[GFN1-xTB (tight binding)] In4P3Sb in Amm2, no. 38 (remark: without LO-TO splitting): maximum zone-center phonon frequency (no LO-TO splitting) = 328 cm^-1
[PBEsol] TiWN in P3m1, no. 156: average DOS within approximately ±0.2 eV of the Fermi level = 0.402 states/eV per atom, mean carrier speed at the Fermi energy = 5.431 10⁵ m/s, Voigt–Reuss–Hill shear modulus = 143.7 GPa, Young's modulus (Voigt–Reuss–Hill average) = 366.9 GPa, elastic stiffness coefficient c11 = 489.9 GPa, elastic stiffness coefficient c12 = 128.2 GPa
[PBEsol] Li3TaSe2Te2 in F-43m: density ρ = 3.925 g cm⁻³, mean distance to the closest neighbouring atom = 2.543 angstrom, a = 12.77 angstrom
[PBEsol] HfZr2N3 in C2/m, no. 12, C2/m-ordered, unlike-pair fraction 50%: atomic volume = 11.6 Å³ per atom
[PBEsol] Sc3In2N5 in I4/mmm, no. 139, +2% biaxial strain parallel to (001): calculated Eg^dir = 0.553 eV
[PBE] Nd3MnGa10 in Pmmm, no. 47: ΔEf = -0.48 eV atom⁻¹
[PBE] Co2Cu2AlGaAs2 in Pm, no. 6, -1.2% biaxial strain parallel to (100): maximum distance from Ga to its first-shell neighbors = 2.894 angstrom, out-of-plane strain normal to (100) = 1.498 %
[GLLB-SC] SiO2 in P6422: calculated band gap = 9.72 eV [lab value: SiO2 (amorphous, fused silica): band gap 9.0 eV (298 K)]
[SevenNet-l3i5 (machine-learned potential)] ZrN in P6_3/mmc, no. 194, -1% uniaxial strain parallel to [0001]: lowest optical-branch frequency at the BZ center (negative for an imaginary mode) = 173.2 cm^-1
[PET-MAD-S 1.6 (machine-learned potential)] CuAlNF in P3m1, no. 156 (remark: without LO-TO splitting): maximum zone-center phonon frequency (no LO-TO splitting) = 780 cm^-1
[PET-OMAD-S (machine-learned potential)] Zr3Si3N8 in R3, no. 146, -1.2% biaxial strain parallel to (0001): strain energy per atom = 2.258 meV atom⁻¹, mean in-plane normal stress in the tension-positive convention = -3.458 GPa
[PBEsol] TiSiO4 in F-43m, no. 216, fixed GeSiO4 cell (remark: doubtful): mean distance to the closest neighbouring atom = 1.610 angstrom